DFT results

Q: What does r²SCAN give for ordered Ba$_{0.5}$Sr$_{0.5}$Ag$_{5}$ (Pmmm, No. 47)?
A: The Ba 5p PDOS per atom integrated over occupied states is 6.0, the Ba 5p-band center vs. E$_{F}$ (occupied states) is -14.17 eV, the Ag 4d PDOS per atom integrated over occupied states is 9.9 and the Ag 4d-band center vs. E$_{F}$ (occupied states) is -4.92 eV.

Task: estimate the r²SCAN result for RaSrTa2O7 (Immm).
Answer: computed minimum direct band gap 3.17 eV and computed SOC-corrected band gap 2.72 eV

Q: What does r2SCAN+U give for Ba$_{12}$V$_{4}$O$_{19}$ (C2/m, No. 12)?
A: The magnetization M is 0.2 μB/atom.

Q: What does r2SCAN+U give for NbVO$_{4}$ (P2$_{1}$/c, No. 14)?
A: The stiffness matrix element C$_{46}$ is -9.3 GPa.

Q: What does r²SCAN give for CaMgAuGa (C2/m, No. 12)?
A: The computed SOC-corrected band gap is 0.00 eV.

Q: What does r2SCAN+rVV10 give for ordered LaI$_{0.5}$Cl$_{2.5}$ (Pm, No. 6)?
A: The zz component of the I electric-field-gradient tensor in its principal axis system is 6.93 ×10²¹ V/m², the η of the EFG at I is 0.46, the size of the I NMR quadrupolar coupling C$_{Q}$ is 115 MHz and the highest I NQR frequency is 33.3 MHz.

Task: estimate the r2SCAN+rVV10 result for C$_{14}$H$_{10}$Cl$_{2}$N$_{2}$ (P2$_{1}$/c, No. 14).
Answer: minimum C–H interatomic distance 1.08 Å, minimum C–N interatomic distance 1.29 Å, shortest C–C bond length 1.38 Å and minimum C–Cl interatomic distance 1.74 Å

Q: What does r²SCAN give for FeAlGe (P42/mmc)?
A: The stiffness matrix element C$_{11}$ is 236 GPa, the stiffness matrix element C$_{12}$ is 3.1 GPa, the stiffness matrix element C$_{13}$ is 53.3 GPa, the stiffness matrix element C$_{33}$ is 257 GPa, the stiffness matrix element C$_{44}$ is 75.2 GPa and the stiffness matrix element C$_{66}$ is 36.5 GPa.

Q: What does r²SCAN give for Mg$_{8}$ZnIn$_{2}$ (Immm, No. 71) (remark: metallic, and in good metals electrons carry most of the heat)?
A: The B/G ratio is 2.24, the P-wave velocity V$_{P}$ is 4.56 km/s, the v$_{t}$ is 2.41 km/s, the average sound velocity is 2.69 km/s, the T$_{D}$ is 287 K and the κ$_{min}$ is 0.67 W m⁻¹ K⁻¹.

Task: estimate the r2SCAN + spin-orbit coupling result for Tl$_{6}$IBr$_{5}$ (C2/m, No. 12).
Answer: valence-band spin-splitting energy 0.00 meV, coefficient α of the SOC-induced valence-band spin splitting 0.00 eV Å, spin-orbit-induced spin splitting in the conduction band 0.00 meV and spin-splitting coefficient α$_{CB}$ 0.00 eV Å

Q: What does r2SCAN+U give for Cu$_{2}$MnAsO$_{6}$ (P1, No. 1)?
A: The manganese site moment is 3.96 μ_B.

Q: What does r²SCAN give for Hf$_{2}$RhCu (P4/mmm, No. 123)?
A: The bare intraband plasma frequency ħω_p is 5.14 eV, the lowest principal unscreened plasma frequency is 4.67 eV, the lowest bulk plasmon energy is 13.07 eV, the −Re(ε)/Im(ε) at a wavelength of 633 nm is 0.46, the solar absorptance of an opaque sample is 40 % and the visible transmittance T$_{vis}$ at a film thickness of 10 nm is 37 %.